Computed values

monoclinic dicalcium silicate (space group Pc) / r2SCAN meta-GGA / density ρ: 2.92 g cm⁻³ / formation energy with respect to competing phases: 297 meV/atom / energy of cohesion: 5.92 eV atom⁻¹; vs experiment: Ca2SiO4 (form I, monoclinic, P21/c): density = 3.27 g/cm³
MgIn (space group P4/mmm), no spin / r2SCAN meta-GGA / density ρ: 5.09 g cm⁻³ / energy of cohesion: 2.19 eV atom⁻¹ / electronic DOS g(EF): 0.355 per eV per atom
monoclinic YSi₅ (space group P2/m) / r2SCAN meta-GGA / density ρ: 3.10 g cm⁻³ / formation energy with respect to competing phases: 46 meV/atom / energy of cohesion: 4.85 eV atom⁻¹ / electronic DOS g(EF): 0.16 per eV per atom
Ba3B16O8 (space group C2) / r2SCAN meta-GGA / density ρ: 4.33 g cm⁻³ / formation energy with respect to competing phases: 25 meV/atom / energy of cohesion: 6.38 eV atom⁻¹
rhombohedral sodium azide / r2SCAN meta-GGA / density ρ: 1.88 g cm⁻³ / formation energy with respect to competing phases: -18 meV/atom / energy of cohesion: 3.99 eV atom⁻¹; vs experiment: density = 1.846 g/cm³ (hexagonal, 293 K)
monoclinic CaAuInO₄ (space group C2/c) / r2SCAN meta-GGA / density ρ: 7.16 g cm⁻³ / energy of cohesion: 4.38 eV atom⁻¹
monoclinic Li₈AsCl₅ (space group C2/m) / r²SCAN+rVV10 / density ρ: 1.86 g cm⁻³ / formation energy with respect to competing phases: 84 meV/atom / energy of cohesion: 3.28 eV atom⁻¹
triclinic Na₉Li₄Fe₃Zr₃Ti₅O₂₇ (space group P1) / r2SCAN meta-GGA / density ρ: 3.93 g cm⁻³ / formation energy with respect to competing phases: 69 meV/atom / energy of cohesion: 5.52 eV atom⁻¹
cubic Bi₃Ni₃O₁₁ (space group Pn-3) / r2SCAN meta-GGA / density ρ: 8.95 g cm⁻³ / formation energy with respect to competing phases: -2 meV/atom / energy of cohesion: 4.12 eV atom⁻¹
triclinic NiMoO₃ (space group P1) / r²SCAN+U / density ρ: 6.21 g cm⁻³ / formation energy with respect to competing phases: 103 meV/atom
tetragonal FeZrF₇ (space group P4/mbm) / r²SCAN+U+rVV10 / density ρ: 3.95 g cm⁻³ / formation energy with respect to competing phases: 96 meV/atom
hexagonal BiIrO₃ (space group P6₃22) / r²SCAN+rVV10 / density ρ: 10.70 g cm⁻³ / formation energy with respect to competing phases: 273 meV/atom / energy of cohesion: 4.59 eV atom⁻¹
IrWO6 (space group R-3) / r²SCAN+U / density ρ: 7.58 g cm⁻³ / formation energy with respect to competing phases: 97 meV/atom / electronic DOS g(EF): 0.14 per eV per atom
rhombohedral silver antimony selenide (space group R-3m) / r²SCAN+D4 / density ρ: 6.85 g cm⁻³ / formation energy with respect to competing phases: 16 meV/atom / electronic DOS g(EF): 0.01 per eV per atom; vs experiment: density = 6.6 g/cm³ (rhombohedral)
orthorhombic FePtInO₅ (space group Pbam) / r²SCAN+U / density ρ: 8.14 g cm⁻³ / formation energy with respect to competing phases: 145 meV/atom
trigonal Zr₃C (space group P3m1) / r2SCAN meta-GGA / density ρ: 6.24 g cm⁻³ / formation energy with respect to competing phases: 17 meV/atom / electronic DOS g(EF): 0.43 per eV per atom